Simulation summary

GGA-PBEsol predicts that HfNF(110) (F4̄3m, no. 216) (film thickness 12.7 Å) has a mean nearest-neighbour (NN) spacing of 2.152 angstrom, a film thickness (nucleus to nucleus) of 11.71 angstrom and a shortest interatomic distance of 2.031 angstrom.

GGA-PBEsol predicts that a sheet of Hf3Se2S4 has a mean nearest-neighbour (NN) spacing of 2.552 angstrom, a thickness t measured between outermost atomic centres of 3.229 angstrom, a lattice parameter a of 6.284 angstrom, a lattice parameter b of 10.88 angstrom, a mean separation ⟨d⟩ between selenium and its 3 closest neighbors of 2.660 angstrom and a mean separation ⟨d⟩ between sulfur and its 3 closest neighbors of 2.524 angstrom.

PBE+D3(BJ) gives a 2D sheet of ZrHfSe₂Te₂ (P2/m, no. 10) (1L) a mean nearest-neighbour (NN) spacing of 2.747 angstrom, a thickness t measured between outermost atomic centres of 3.779 angstrom, a lattice parameter a of 3.760 angstrom and a lattice parameter b of 6.635 angstrom.

GGA-PBE gives the (010) surface of GaAl2P3 (Cc) (5.8 Å film) a mean nearest-neighbour (NN) spacing of 2.354 angstrom, a film thickness (nucleus to nucleus) of 4.266 angstrom and a shortest interatomic distance of 2.337 angstrom.

GGA-PBE gives SnCdAg₂(010) (P2₁/m, no. 11) (film thickness 4.8 Å) a mean nearest-neighbour (NN) spacing of 2.967 angstrom, a film thickness (nucleus to nucleus) of 2.730 angstrom and a shortest interatomic distance of 2.964 angstrom.

PBE+D3(BJ) gives a 2D sheet of SnCdGe₂Te₂ (R3m, no. 160) (1L) a mean nearest-neighbour (NN) spacing of 2.701 angstrom, a thickness t measured between outermost atomic centres of 9.317 angstrom and a lattice parameter a of 4.153 angstrom.

GGA-PBEsol gives the (010) surface of La2ScInO6 (P21/c) (11.7 Å film) a mean nearest-neighbour (NN) spacing of 2.132 angstrom, a film thickness (nucleus to nucleus) of 10.56 angstrom and a shortest interatomic distance of 1.979 angstrom.

GGA-PBE predicts that a 2D sheet of Sn₃H (Cl substitution at the outermost H sites) has a mean nearest-neighbour (NN) spacing of 2.615 angstrom, a thickness t measured between outermost atomic centres of 15.75 angstrom and a substituent–host nearest-neighbor distance in the film of 2.357 angstrom.

GGA-PBE gives the (100) surface of GeZrO4 (Cmmm) (6.6 Å film) a mean nearest-neighbour (NN) spacing of 1.902 angstrom, a film thickness (nucleus to nucleus) of 6.301 angstrom and a shortest interatomic distance of 1.786 angstrom.

GGA-PBEsol predicts that 1T-lithium titanium disulfide(101̄0) (film thickness 5.9 Å) has a mean nearest-neighbour (NN) spacing of 2.403 angstrom, a film thickness (nucleus to nucleus) of 4.853 angstrom and a shortest interatomic distance of 2.363 angstrom.

DFT-LDA predicts that tetragonal tungsten silicide(110) (I4/mmm, no. 139) (film thickness 9.0 Å) has a mean nearest-neighbour (NN) spacing of 2.508 angstrom, a film thickness (nucleus to nucleus) of 6.865 angstrom and a shortest interatomic distance of 2.479 angstrom.

GGA-PBE gives NiRuSi₄(101) (P4/mmm, no. 123) (film thickness 12.8 Å) a mean nearest-neighbour (NN) spacing of 2.331 angstrom, a film thickness (nucleus to nucleus) of 10.85 angstrom and a shortest interatomic distance of 2.282 angstrom.

GGA-PBEsol gives the (010) surface of Pb5SnSe6 (C2/m) (19.3 Å film) a mean nearest-neighbour (NN) spacing of 2.925 angstrom, a film thickness (nucleus to nucleus) of 17.01 angstrom and a shortest interatomic distance of 2.792 angstrom.

GGA-PBEsol gives lutetium monotelluride(101̄0) (P6₃/mmc, no. 194) (film thickness 10.4 Å) a mean nearest-neighbour (NN) spacing of 2.919 angstrom, a film thickness (nucleus to nucleus) of 9.260 angstrom and a shortest interatomic distance of 2.866 angstrom.

GGA-PBE predicts that V₂CB(110) (P4/mmm, no. 123) (film thickness 4.2 Å) has a mean nearest-neighbour (NN) spacing of 2.068 angstrom, a film thickness (nucleus to nucleus) of 2.431 angstrom and a shortest interatomic distance of 2.019 angstrom.

GGA-PBE gives NiLaBN(001) (P4/nmm, no. 129) (film thickness 14.9 Å) a mean nearest-neighbour (NN) spacing of 1.914 angstrom, a film thickness (nucleus to nucleus) of 12.65 angstrom and a shortest interatomic distance of 1.442 angstrom.

r²SCAN gives the (100) surface of TiNbO4 (I-4m2) (7.8 Å film) a mean nearest-neighbour (NN) spacing of 1.890 angstrom, a film thickness (nucleus to nucleus) of 6.239 angstrom and a shortest interatomic distance of 1.807 angstrom.

r²SCAN gives the (001) surface of scheelite SrWO4 (I41/a) (8.9 Å film) a mean nearest-neighbour (NN) spacing of 1.920 angstrom, a film thickness (nucleus to nucleus) of 7.822 angstrom and a shortest interatomic distance of 1.774 angstrom.

GGA-PBEsol predicts that Sn₃Ge₃SeS₂Te₃(010) (Cm, no. 8) (film thickness 12.4 Å) has a mean nearest-neighbour (NN) spacing of 2.617 angstrom, a film thickness (nucleus to nucleus) of 10.59 angstrom and a shortest interatomic distance of 2.465 angstrom.

GGA-PBEsol gives ScInN₂(010) (Cm, no. 8) (film thickness 5.3 Å) a mean nearest-neighbour (NN) spacing of 2.047 angstrom, a film thickness (nucleus to nucleus) of 3.539 angstrom and a shortest interatomic distance of 1.962 angstrom.

GGA-PBEsol predicts that InAlN₂(110) (P4/mmm, no. 123) (film thickness 4.4 Å) has a mean nearest-neighbour (NN) spacing of 2.065 angstrom, a film thickness (nucleus to nucleus) of 2.429 angstrom and a shortest interatomic distance of 1.927 angstrom.

GGA-PBEsol gives niobium digermanide(001) (I4/mmm, no. 139) (film thickness 4.2 Å) a mean nearest-neighbour (NN) spacing of 2.612 angstrom, a film thickness (nucleus to nucleus) of 2.569 angstrom and a shortest interatomic distance of 2.569 angstrom.

GGA-PBE gives the (100) surface of TaMnSi4 (C2/m) (15.6 Å film) a mean nearest-neighbour (NN) spacing of 2.495 angstrom, a film thickness (nucleus to nucleus) of 14.18 angstrom and a shortest interatomic distance of 2.391 angstrom.

r²SCAN gives Cd₂SSe(112̄0) (R3̄m, no. 166) (film thickness 3.9 Å) a mean nearest-neighbour (NN) spacing of 2.527 angstrom, a film thickness (nucleus to nucleus) of 2.498 angstrom and a shortest interatomic distance of 2.502 angstrom.